DFT results

- Ir_2 supported on single-layer h-BN, unreacted with the surface: DFT (PBEsol) (remark: the same calculation in r2SCAN+rVV10 missed its lab check) energy of the heaped or upright form less the flat-lying form -0.20 eV
- O lattice diffusion in bcc Mo: RPBE (remark: the same calculation in r2SCAN missed its lab check; the saddle lies below the minimum in this method, so it's no true barrier) migration barrier of the interstitial O -0.10 eV
- NbS (P-6m2): HSE06 hybrid DFT (remark: not checked against measurements) product of bulk resistivity and electron mean free path for current along a, with constant mean free path 9.40 ×10⁻¹⁶ Ω m², ρ₀λ product along c (constant mean free path approximation) 6.37 ×10⁻¹⁶ Ω m², ρλ averaged over directions at constant λ 8.11 ×10⁻¹⁶ Ω m²
- Sb(NMe2)3 adsorbed on bare Cu(111), molecular adsorption, coverage 1.14 nm⁻²: r²SCAN+rVV10 (remark: this method missed its lab check) adsorbate binding energy Eb (more negative = stronger binding) -2.04 eV
- 4H-SiC, F_i–O_i, 4H polytype, charge 0, spin 1/2, about Cs symmetry, nucleus: Si with 1 O at 1.75 Å, 1 F at 1.80 Å and 3 C at 1.89 Å, 2.72 Å from the atom with the most spin: r²SCAN on HSE06 geometries (remark: this charge is never the stable one) atomic spin population (Voronoi partitioning) 0.019 electrons
- gas-phase dissociative electron attachment e⁻ + Ru(allyl)2(CO) → Ru(allyl)(CO)⁻ + allyl: r²SCAN-D4//ωB97X-D3(BJ) (remark: not checked against measurements; a ground state's spin is unsure) Eth (thermochemical, 0 K) 1.75 eV
- W(110) (clean surface), reaction phenol → C6H5O* + H* (by C-H scission), surface cell area 1.13 nm², p = 10 Pa: transition-state theory on rev-vdW-DF2//r²SCAN+rVV10 (remark: this method missed its lab check on sticking probabilities; assumes that the H is carried off; with estimated vibrations) log10 of the net rate per site in s⁻¹ at 150 °C, for this reaction in the absence of competing ones 4.0, log10 of the net rate per site in s⁻¹ at 250 °C, for this reaction in the absence of competing ones 4.4, log10 of the net rate per site in s⁻¹ at 350 °C, for this reaction in the absence of competing ones 4.3, log10 of the net rate per site in s⁻¹ at 450 °C, for this reaction in the absence of competing ones 4.3
- shorted parallel-plate capacitor made of (0001)-oriented WZ AlN and (001)-oriented, aluminum-terminated CoAl electrodes, ferroelectric: 8 cation layers, single domain, electrodes: CsCl-type CoAl strained to the ferroelectric, interfaces: abrupt: RPBE on r²SCAN+rVV10 geometries (remark: the same calculation in HSE06 missed its lab check) electron SBH at the interface on the tail side of the polarization vector 1.45 eV, electron SBH at the interface on the head side of the polarization vector 2.52 eV, φBp at the interface where P points from the electrode into the film 2.92 eV, hole Schottky barrier height with polarization pointing toward the interface 1.85 eV
- clean, unfunctionalized surface of amorphous HfO2, reaction SiMe3(NMe2) → SiMe3* + NMe2* (SiMe3(NMe2) = (dimethylamino)trimethylsilane), 1.19 nm² supercell: ωB97M-V//r²SCAN+rVV10 (remark: r2SCAN+rVV10 missed its lab check on barriers; a lower path may exist; one patch of a glass that a learned potential made) transition-state energy relative to the adsorbed state 0.74 eV, transition-state energy referenced to the reactants at infinite separation -1.17 eV
- V_O defect in amorphous In-Zn oxide, In/Zn = 1/3, S7 (153-atom structural model): HSE06 (relaxed in HSE06) (remark: a learned potential made the glass; not checked against measurements; the RPA puts such levels lower in energy) defect level +2/0 below EC (positive = below the CBM), with each charge state at its minimum-energy site -0.32 eV
- amorphous In2O3, In atom (bonded to 6 O; 2.86 Å from the defect) at interstitial H (charge -1; as a hydroxyl; nearest metals In at 2.6 Å, In at 2.7 Å, In at 2.7 Å, In at 2.8 Å and In at 2.9 Å): r2SCAN meta-GGA (remark: such values missed their lab check, which had only other elements; a learned potential made the glass; it may ionize in a larger cell; metals trap two of the electrons, and in HSE06 such forms are almost never as stable as charge +1) ¹¹⁵In C_Q 280 MHz, η (EFG) 0.17
- initially bare Ru(0001), after adsorbing 5.3 F per nm², 0.76 nm² cell: r²SCAN+rVV10 number of back bonds broken in the simulation cell 0.0